Simulation summary

At the PBE+D3(BJ) level, As1 Ga3 Sb2 (space group P3m1) shows an average DOS within approximately ±0.4 eV of the Fermi level of 0.053 states/eV per atom.

According to HSE06@PBE, a (100) film of Al2O3 (about 12 Å thick, with Ga for the outermost Al) has a calculated min. direct gap of 5.401 eV.

According to GGA-PBEsol, the (010) facet of Co1 Ni1 Ru1 (space group P21/m) (6.4 Å film) has an average nearest-neighbor distance of 2.405 Å, a z_max − z_min of the slab's atomic positions of 4.963 Å and a separation of the closest pair of atoms of 2.378 Å.

According to GGA-PBEsol, neutral H at an interstitial site (H_i) in Al1 Ga1 P2 (space group P-4m2) (32-atom cell) has a largest displacement of a host atom of 0.874 Å.

According to r²SCAN, the (001) facet of rock-salt tin selenide (12.0 Å film) has an average nearest-neighbor distance of 2.711 Å, a z_max − z_min of the slab's atomic positions of 9.149 Å and a separation of the closest pair of atoms of 2.710 Å.

At the GGA-PBE level, the neutral Zn vacancy (V_Zn) (site 4 of 4) in Hg1 Te5 Zn4 (space group Cm) (30-atom cell, from the pure elements) (remark: doubtful) shows an E_f of 2.17 eV.

At the GGA-PBE level, the (010) surface of monoclinic ZrO2 (space group P21/c) (5.2 Å film) shows an ionization potential (IP) of 3.87 eV.

According to r²SCAN, a Li-for-Na substitution (Li_Na) in Mo3 Na1 Se3 (space group P63/m) (1 in 4) has a unit-cell edge length a of 8.783 Å, a cell length c of 4.483 Å, an avg. dopant–NN distance (12 neighbors) of 3.425 Å and a per-atom volume change ΔV/V0 of -0.060 %.